dried amorphous SiO2, with strained, exposed Si and 1.4 free OH per nm², surface O atom (bonded to Si, and to Si of the adsorbate; 0.3 Å below the adsorbate-free surface's top heavy atom) beside reacted Si(OEt)4 (split into C6H15O3Si (on O) and C2H5O (on Si)), coverage 0.69 per nm² by PBEsol ΔSCF on r2SCAN+rVV10 geometries (remark: its lab check passed, but had no case like this; one small patch, and a learned potential made the glass; the surface is metastable, as it has a lower form; other products may be lower) → O 1s XPS binding energy referred to the vacuum level of the surface before adsorption and calibrated to a single measured peak 538.00 eV, O 1s BE shift from the substrate signal -0.18 eV